- cubic carbon (space group Fd3̄m, No. 227), Pt_C, spin-3/2 center with charge -1 and near-T_d symmetry: PBEsol on HSE06 geometries net spin on all the C atoms 2.19 electrons, net spin on all the Pt atoms 0.81 electrons
- 4H-silicon carbide, nearest-neighbor Mg_Si–Mg_Si pair, 4H polytype, -1 charge state, spin-3/2, Si_h and Si_k sites, roughly C1 symmetry: HSE06 hybrid DFT net spin on all the C atoms 2.74 electrons, net spin on all the Mg atoms 0.17 electrons, net spin on all the Si atoms 0.09 electrons